First-principles data

compound; system; theory; E_C − E_D (HSE06) [eV]; deepest defect energy level above the VBM or below the CBM, whichever is closer (DFT-HSE06) [eV]
rhombohedral C60 polymer (carbon); antimony on a lattice site; the study of a defect in HSE06 (with r2SCAN+rVV10's lattice and size correction); 1.28; 0.07